First-principles data

According to scalar-relativistic r2SCAN, the As + Mo system (two neutral atoms in free space) (lowest electronic state found, positive if the Mo end is positive) has a dipole at 0.7 Å internuclear separation of -0.69 D, a dipole at 0.8 Å internuclear separation of -0.85 D, a dipole at 0.9 Å internuclear separation of -1.06 D, a dipole at 1 Å internuclear separation of -1.03 D, a dipole at 1.1 Å internuclear separation of -0.40 D and a dipole at 1.2 Å internuclear separation of 0.64 D.
At the ωB97M-V without VV10//ωB97X-D3(BJ) level, gaseous Mo(CO)2(PF3) (name: dicarbonyl(trifluorophosphine)molybdenum) shows a net dipole moment of 6.26 D.
At the ωB97X-D3(BJ) level, gaseous Hf(OSiH2OSiH2OSiH2CH3)(MeCp)2(CH3) shows a net dipole moment of 2.88 D.
At the rev-vdW-DF2 level, gaseous Ta(C5H10N)5 (C5H10N has SMILES C1CC[N-]CC1) (from the crystal with space group P21/c, 4 formula units per primitive cell) shows a permanent electric dipole moment (μ) of 1.02 D and a mean r(Ta–N) of 2.042 Å.
At the ωB97M-V without VV10//ωB97X-D3(BJ) level, gaseous AlH(nBu) (name: butylhydridoaluminium) shows a net dipole moment of 1.31 D.
According to scalar-relativistic r2SCAN, the C + Ga system (two neutral atoms in free space) (lowest electronic state found, positive if the Ga end is positive) has a dipole at 0.9 Å internuclear separation of 1.55 D, a dipole at 1 Å internuclear separation of 0.90 D, a dipole at 1.1 Å internuclear separation of 1.36 D, a dipole at 1.2 Å internuclear separation of 1.73 D, a dipole at 1.3 Å internuclear separation of 1.99 D and a dipole at 1.4 Å internuclear separation of 2.16 D.
At the scalar-relativistic r2SCAN level, the Si + Pb system (two neutral atoms in free space) (lowest electronic state found, positive if the Pb end is positive) shows a dipole at 0.6 Å internuclear separation of -0.43 D, a dipole at 0.7 Å internuclear separation of -1.81 D, a dipole at 0.8 Å internuclear separation of -0.94 D, a dipole at 0.9 Å internuclear separation of 0.00 D, a dipole at 1 Å internuclear separation of 0.26 D and a dipole at 1.1 Å internuclear separation of 0.34 D.
At the scalar-relativistic r2SCAN level, the Li + I system (two neutral atoms in free space) (lowest electronic state found, positive if the I end is positive) shows a dipole at 0.8 Å internuclear separation of 1.33 D, a dipole at 0.9 Å internuclear separation of 0.75 D, a dipole at 1 Å internuclear separation of -0.21 D, a dipole at 1.1 Å internuclear separation of -1.47 D, a dipole at 1.2 Å internuclear separation of -2.68 D and a dipole at 1.3 Å internuclear separation of -3.50 D.
At the ωB97X-D3(BJ) level, gaseous Ir(MeCp)(cod) (cod: 1,5-cyclooctadiene) shows a net dipole moment of 1.23 D.
At the scalar-relativistic r2SCAN level, the Cl + Ag system (two neutral atoms in free space) (lowest electronic state found, positive if the Ag end is positive) shows a dipole at 0.6 Å internuclear separation of 0.34 D, a dipole at 0.7 Å internuclear separation of -2.45 D, a dipole at 0.8 Å internuclear separation of -0.70 D, a dipole at 0.9 Å internuclear separation of 0.43 D, a dipole at 1 Å internuclear separation of 1.14 D and a dipole at 1.1 Å internuclear separation of 1.64 D.
According to ωB97M-V without VV10//ωB97X-D3(BJ), gaseous Ru(cod) (name: (1,5-cyclooctadiene)ruthenium) has a net dipole moment of 1.85 D.
At the scalar-relativistic r2SCAN level, the Se + Mo system (two neutral atoms in free space) (lowest electronic state found, positive if the Mo end is positive) shows a dipole at 0.3 Å internuclear separation of -3.87 D, a dipole at 0.35 Å internuclear separation of 1.10 D, a dipole at 0.4 Å internuclear separation of 0.66 D, a dipole at 0.45 Å internuclear separation of -0.20 D, a dipole at 0.5 Å internuclear separation of -1.19 D and a dipole at 0.6 Å internuclear separation of -2.82 D.
According to PBE0-D3(BJ), gaseous Si2H6 has a permanent electric dipole moment of 0.00 D, a highest occupied molecular orbital (HOMO) energy of -8.38 eV, a theoretical E_gap (HOMO-LUMO) of 8.18 eV, a vibrational zero-point energy of 127.6 kJ mol⁻¹, a S⦵(298 K) of 274 J/(mol K) and a strongest IR band position (harmonic) of 834 cm^-1.
At the scalar-relativistic r2SCAN level, the O + Te system (two neutral atoms in free space) (lowest electronic state found, positive if the Te end is positive) shows a dipole at 0.5 Å internuclear separation of 2.13 D, a dipole at 0.6 Å internuclear separation of -0.94 D, a dipole at 0.7 Å internuclear separation of -1.78 D, a dipole at 0.8 Å internuclear separation of -2.32 D, a dipole at 0.9 Å internuclear separation of -2.76 D and a dipole at 1 Å internuclear separation of -1.69 D.
According to PBE0-D3(BJ), gaseous ZnMe2(NHMe2) has a permanent electric dipole moment of 3.54 D, a highest occupied molecular orbital (HOMO) energy of -6.48 eV, a theoretical E_gap (HOMO-LUMO) of 6.06 eV, a vibrational zero-point energy of 432.8 kJ mol⁻¹, a S⦵(298 K) of 441 J/(mol K) and a strongest IR band position (harmonic) of 3006 cm^-1.
At the PBE0-D3(BJ) level, gaseous Al(Me-amd)(CH3)2 (Me-amd: N,N'-dimethylacetamidinate) shows a molecular dipole of 3.95 D, a highest occupied molecular orbital energy of -6.21 eV, a theoretical ΔE_HOMO-LUMO of 5.80 eV, an E_ZPE of 532.5 kJ mol⁻¹ and a standard absolute entropy, 298 K of 486 J/(mol K).
At the PBE0-D3(BJ) level, gaseous [InH2(OH)]2 shows a permanent electric dipole moment of 0.01 D, a highest occupied molecular orbital (HOMO) energy of -7.89 eV, a theoretical E_gap (HOMO-LUMO) of 6.87 eV, a vibrational zero-point energy of 139.6 kJ mol⁻¹, a S⦵(298 K) of 372 J/(mol K) and a strongest IR band position (harmonic) of 1851 cm^-1.
At the rev-vdW-DF2 level, gaseous C20H28N8Si (SMILES Cc1cc(C)n([Si](n2nc(C)cc2C)(n2nc(C)cc2C)n2nc(C)cc2C)n1) (from the crystal with space group P-1, 4 formula units per primitive cell) shows a permanent electric dipole moment (μ) of 0.02 D and a mean r(Si–N) of 1.741 Å.
At the scalar-relativistic r2SCAN level, the C + Mg system (two neutral atoms in free space) (lowest electronic state found, positive if the Mg end is positive) shows a dipole at 0.7 Å internuclear separation of 1.13 D, a dipole at 0.8 Å internuclear separation of 6.43 D, a dipole at 0.9 Å internuclear separation of 6.49 D, a dipole at 1 Å internuclear separation of 6.49 D, a dipole at 1.1 Å internuclear separation of 1.78 D and a dipole at 1.2 Å internuclear separation of 2.50 D.
At the PBE0-D3(BJ) level, gaseous GaEt3(OMe2) shows a permanent electric dipole moment of 3.44 D, a highest occupied molecular orbital (HOMO) energy of -6.31 eV, a theoretical E_gap (HOMO-LUMO) of 5.96 eV, a vibrational zero-point energy of 724.0 kJ mol⁻¹, a S⦵(298 K) of 555 J/(mol K) and a strongest IR band position (harmonic) of 3022 cm^-1.
According to PBE0-D3(BJ), gaseous SnMe3(vinyl) has a permanent electric dipole moment of 0.25 D, a highest occupied molecular orbital (HOMO) energy of -7.40 eV, a theoretical E_gap (HOMO-LUMO) of 7.08 eV, a vibrational zero-point energy of 392.5 kJ mol⁻¹, a S⦵(298 K) of 437 J/(mol K) and a strongest IR band position (harmonic) of 780 cm^-1.
At the PBE0-D3(BJ) level, gaseous Si(iPr)4 shows a permanent electric dipole moment of 0.00 D, a highest occupied molecular orbital (HOMO) energy of -7.25 eV, a theoretical E_gap (HOMO-LUMO) of 7.01 eV, a vibrational zero-point energy of 989.5 kJ mol⁻¹, a S⦵(298 K) of 564 J/(mol K) and a strongest IR band position (harmonic) of 3030 cm^-1.
At the scalar-relativistic r2SCAN level, the F + Br system (two neutral atoms in free space) (lowest electronic state found, positive if the Br end is positive) shows a dipole at 0.15 Å internuclear separation of 0.18 D, a dipole at 0.2 Å internuclear separation of -0.13 D, a dipole at 0.25 Å internuclear separation of -4.26 D, a dipole at 0.3 Å internuclear separation of -3.17 D, a dipole at 0.35 Å internuclear separation of -1.84 D and a dipole at 0.4 Å internuclear separation of -0.62 D.
According to PBE0-D3(BJ), gaseous SbCl2(NHtBu) has a permanent electric dipole moment of 3.56 D, a highest occupied molecular orbital (HOMO) energy of -7.31 eV, a theoretical E_gap (HOMO-LUMO) of 5.81 eV, a vibrational zero-point energy of 368.3 kJ mol⁻¹, a S⦵(298 K) of 453 J/(mol K) and a strongest IR band position (harmonic) of 1254 cm^-1.
According to ωB97M-V without VV10//ωB97X-D3(BJ), gaseous BBr3(CO) (name: tribromo(carbonyl)boron) has a net dipole moment of 2.61 D.
According to PBE0-D3(BJ), gaseous Pd(dmap)2 (dmap: 1-dimethylamino-2-propoxo) has a permanent electric dipole moment of 0.55 D, a highest occupied molecular orbital (HOMO) energy of -5.19 eV, a theoretical E_gap (HOMO-LUMO) of 4.83 eV, a vibrational zero-point energy of 910.6 kJ mol⁻¹, a S⦵(298 K) of 551 J/(mol K) and a strongest IR band position (harmonic) of 3015 cm^-1.
According to PBE0-D3(BJ), gaseous ZrF4(SMe2) has a permanent electric dipole moment of 4.87 D, a highest occupied molecular orbital (HOMO) energy of -7.91 eV, a theoretical E_gap (HOMO-LUMO) of 7.10 eV, a vibrational zero-point energy of 224.8 kJ mol⁻¹, a S⦵(298 K) of 464 J/(mol K) and a strongest IR band position (harmonic) of 652 cm^-1.
At the scalar-relativistic r2SCAN level, an isolated pair of neutral Se and Xe atoms (lowest electronic state found, positive if the Xe end is positive) shows a dipole at 2.2 Å internuclear separation of 3.44 D, a dipole at 2.4 Å internuclear separation of 3.57 D, a dipole at 2.6 Å internuclear separation of 3.52 D, a dipole at 2.8 Å internuclear separation of 1.61 D, a dipole at 3 Å internuclear separation of 1.29 D and a dipole at 3.25 Å internuclear separation of 0.91 D.
According to ωB97M-V without VV10//ωB97X-D3(BJ), gaseous Re(NH2) (name: amidorhenium) has a net dipole moment of 0.61 D.
At the PBE0-D3(BJ) level, gaseous Co(triaz)3 (triaz: 1,3-diisopropyltriazenido) shows a permanent electric dipole moment of 0.18 D, a highest occupied molecular orbital (HOMO) energy of -5.84 eV, a theoretical E_gap (HOMO-LUMO) of 4.96 eV, a vibrational zero-point energy of 1622.9 kJ mol⁻¹, a S⦵(298 K) of 852 J/(mol K) and a strongest IR band position (harmonic) of 1437 cm^-1.
According to scalar-relativistic r2SCAN, the Be + Ag system (two neutral atoms in free space) (lowest electronic state found, positive if the Ag end is positive) has a dipole at 0.9 Å internuclear separation of -0.25 D, a dipole at 1 Å internuclear separation of 0.09 D, a dipole at 1.1 Å internuclear separation of 0.26 D, a dipole at 1.2 Å internuclear separation of 0.36 D, a dipole at 1.3 Å internuclear separation of 0.44 D and a dipole at 1.4 Å internuclear separation of 0.52 D.
At the ωB97M-V without VV10//ωB97X-D3(BJ) level, gaseous TiF(NH3) (name: amminefluorotitanium) (remark: a ground state's spin is unsure) shows a net dipole moment of 7.51 D.